crystal & space group & theory & result \\
\hline
Na2LiNpS4 & P2/m & r2SCAN meta-GGA & electron effective mass for density of states calculations 7.5 m0; effective density of states for electrons at room temperature 5.1e+20 per cm³; energy distance to the next-lowest conduction band with the same spin orientation 0.01 eV; m_h* 6.7 m0; hole DOS mass m_dh 10 m0; effective density of states for holes at room temperature 8.1e+20 per cm³ \\
palladium tetrafluoride & P2/c, #13 & r²SCAN+rVV10 & electron effective mass for density of states calculations 6.4 m0; effective density of states for electrons at room temperature 4.1e+20 per cm³; gap to the next-higher conduction band 0.21 eV; m_h* 4.2 m0; hole DOS mass m_dh 4.0 m0; effective density of states for holes at room temperature 2e+20 per cm³ \\